Calculated properties

## amorphous GaZnO_x (Ga/Zn = 5/1), Ga atom (bonded to 4 O; 3.67 Å from the defect) at an O vacancy (charge 0; the missing O was bonded to 3 Ga; nearest metals Ga at 1.5 Å, Ga at 1.7 Å, Ga at 2.4 Å, Ga at 3.1 Å and Ga at 3.4 Å)
r²SCAN results
remark: not checked against measurements; a learned potential made the glass; with the core hole its sign may differ
initial-state chemical shift of the Ga 1s binding energy from its mean in the defect-free film: -0.16 eV
change in the atom's initial-state Ga 1s binding energy on introducing the defect: 0.01 eV

## amorphous form of Ga₂O₃, Ga atom (bonded to 5 O; 3.71 Å from the defect) at an O vacancy holding one H (charge -1; as H on metal; the missing O was bonded to 3 Ga; nearest metals Ga at 1.7 Å, Ga at 1.7 Å, Ga at 2.0 Å, Ga at 3.3 Å and Ga at 3.3 Å)
r²SCAN results
remark: not checked against measurements; a learned potential made the glass; metals trap two of the electrons; without the cell's charged background, about 0.2 eV higher per unit of positive charge; with the core hole its sign may differ
initial-state chemical shift of the Ga 1s binding energy from its mean in the defect-free film: 0.16 eV
change in the atom's initial-state Ga 1s binding energy on introducing the defect: 0.06 eV

## amorphous InGaO_x (In/Ga = 1/5), Ga atom (bonded to 4 O; 2.88 Å from the defect) at interstitial H (charge -1; as H on metal; nearest metals Ga at 1.5 Å, Ga at 2.7 Å, Ga at 2.9 Å, In at 3.2 Å and Ga at 3.3 Å)
r²SCAN results
remark: not checked against measurements; a learned potential made the glass; usually not the lowest form at this charge; includes a lasting rearrangement of the glass; without the cell's charged background, about 0.2 eV higher per unit of positive charge; with the core hole its sign may differ
initial-state chemical shift of the Ga 1s binding energy from its mean in the defect-free film: 0.02 eV
change in the atom's initial-state Ga 1s binding energy on introducing the defect: -0.01 eV

## amorphous InGaO_x (In/Ga = 1/2), Ga atom (bonded to 4 O; 3.79 Å from the defect) at an O vacancy (charge +2; the missing O was bonded to 1 In and 2 Ga; nearest metals Ga at 1.8 Å, In at 2.1 Å, Ga at 2.6 Å, Ga at 3.2 Å and In at 3.3 Å)
r²SCAN results
remark: not checked against measurements; a learned potential made the glass; includes a lasting rearrangement of the glass; without the cell's charged background, about 0.2 eV higher per unit of positive charge; with the core hole its sign may differ
initial-state chemical shift of the Ga 1s binding energy from its mean in the defect-free film: 0.06 eV
change in the atom's initial-state Ga 1s binding energy on introducing the defect: 0.19 eV

## a-In–Ga–Zn–O with cation ratio In:Ga:Zn = 1:4:1, Ga atom (bonded to 5 O; 2.84 Å from the defect) at an O vacancy holding one H (charge +1; as H on metal; the missing O was bonded to 1 In, 1 Ga and 1 Zn; nearest metals Ga at 2.1 Å, Zn at 2.1 Å, In at 2.7 Å, Ga at 2.7 Å and Zn at 3.1 Å)
r²SCAN results
remark: not checked against measurements; a learned potential made the glass; without the cell's charged background, about 0.2 eV higher per unit of positive charge; with the core hole its sign may differ
initial-state chemical shift of the Ga 1s binding energy from its mean in the defect-free film: 0.17 eV
change in the atom's initial-state Ga 1s binding energy on introducing the defect: 0.24 eV

## amorphous GaZnO_x (Ga/Zn = 2/1), Ga atom (bonded to 4 O; 3.93 Å from the defect) at an O vacancy with one H 4.1 Å away (charge -1; as H on metal; the missing O was bonded to 2 Ga and 1 Zn; the metals nearest to the vacant site are Zn at 1.3 Å, Ga at 1.4 Å, Ga at 2.5 Å, Ga at 3.3 Å and Ga at 3.7 Å)
r²SCAN results
remark: not checked against measurements; a learned potential made the glass; metals trap two of the electrons; includes a lasting rearrangement of the glass; without the cell's charged background, about 0.2 eV higher per unit of positive charge; with the core hole its sign may differ
initial-state chemical shift of the Ga 1s binding energy from its mean in the defect-free film: -0.10 eV
change in the atom's initial-state Ga 1s binding energy on introducing the defect: 0.06 eV

## a-In–Ga–Zn–O with cation ratio In:Ga:Zn = 2:3:1, Ga atom (bonded to 4 O; 3.65 Å from the defect) at an O vacancy (charge +2; the missing O was bonded to 2 Ga and 1 Zn; nearest metals Zn at 2.2 Å, In at 2.5 Å, Ga at 2.7 Å, Ga at 3.0 Å and Zn at 3.2 Å)
r²SCAN results
remark: not checked against measurements; a learned potential made the glass; without the cell's charged background, about 0.2 eV higher per unit of positive charge; with the core hole its sign may differ
initial-state chemical shift of the Ga 1s binding energy from its mean in the defect-free film: 0.32 eV
change in the atom's initial-state Ga 1s binding energy on introducing the defect: 0.07 eV